| Compound | Symmetry | System | Method | Remark | EA [eV] | expt. |
|---|---|---|---|---|---|---|
| Ag₂ClBr | R3̄m | (112̄0) surface, 8.1 Å slab | HSE06@PBE | - | 4.36 | - |
| GaAlO₃ | R3̄ | (0001) surface, 13.4 Å slab | PBE | - | 3.03 | - |
| B3 BeTe | - | (1 1 0) surface, 17.8 Å slab | PBEsol | - | 3.76 | - |
| matlockite-type PbFBr | - | two-dimensional (2D) nanosheet, 1 monolayer | HSE06@PBE | - | 3.88 | - |
| NaSb | P2₁/c | (0 0 1) surface, 16.4 Å slab | PW91 | - | 2.72 | - |
| α-cristobalite GeO₂ | - | (0 0 1) surface, 5.5 Å slab | revPBE | - | 5.37 | - |
| YN | Fm-3m | (001) surface, 7.2 Å film | PBEsol | - | 2.99 | - |
| SnSi₃ | Pmn2₁ | (1 0 0) surface, film thickness: 4.0 Å, termination: H | r²SCAN | - | 2.95 | - |
| BiSbSe₂Te | R3m | two-dimensional (2D) nanosheet, 1 monolayer | PBE+D3(BJ) | - | 4.64 | - |
| Al₄In₂Te₃Se₃ | - | two-dimensional (2D) nanosheet | PBE+D3(BJ) | doubtful | 3.48 | - |
| MoSSe | P-3m1 | sheet, 5 layers | MS2 | doubtful | 4.72 | - |
| BiSbTe₃ | P2/m | two-dimensional (2D) nanosheet, 1 monolayer | PBE+D3 | - | 4.26 | - |
| BaS | P6₃/mmc | (112̄0) surface, 6.6 Å slab | PBEsol | - | 2.40 | BaS (cubic, Fm-3m): electron affinity = 0.84 eV (800 K) |
| ZrO₂ | Pca2₁ | (0 1 0) surface, 15.2 Å slab | r²SCAN | - | 3.43 | ZrO2 (phase not stated): electron affinity = 2.5 eV |
| Al2PSb | P3m1 | (11-20) surface, 10.2 Å film | HSE06@PBE | - | 3.69 | - |
| Bi₄Sb₂STe₈ | C2/m | two-dimensional (2D) nanosheet, 2-layer | HSE06 | - | 4.43 | - |